GGA-PBEsol gives the (11-20) facet of YFrO2 in P63/mmc, hexagonal (8.9 Å film) an ionization energy of 2.74 eV. r2SCAN+rVV10 predicts that a sheet of GeTe in R-3m (1 layer) has an ionization energy of 4.46 eV. mBEEF gives the (001) facet of ZrCu2Na2S4 in C2/m, monoclinic (13.0 Å film) an ionization energy of 2.96 eV. HSE gives the (11-20) facet of Cd3MgS3Se in P3m1, trigonal (8.3 Å film) an ionization energy of 6.63 eV. r2SCAN+rVV10 predicts that a sheet of Sc2Se3 has an ionization energy of 6.68 eV. HSE12s+SOC predicts that the (001) facet of Al2GaInO6 in C2/c, monoclinic (7.8 Å film) has an ionization energy of 7.87 eV. r²SCAN predicts that the (101) facet of YSeF in P4/nmm, tetragonal (10.1 Å film) has an ionization energy of 4.56 eV. r2SCAN+D3(BJ)-ATM gives the (11-20) surface of KAsF6 in R-3m (15.0 Å film) an ionization energy of 10.02 eV. HSE gives a sheet of HgPH3 in P21/m (3 layers) an ionization energy of 4.96 eV. DFT-LDA gives the (010) facet of Hg2MgS3 in Imm2, orthorhombic (6.1 Å film) an ionization energy of 6.18 eV. DFT-LDA gives a two-dimensional crystal of GaAgP2Se6 in P-31c, trigonal (1 layer) an ionization energy of 5.63 eV. HSE gives the (010) facet of InCuMgTe3 in Cm, monoclinic (6.6 Å film) an ionization energy of 5.47 eV.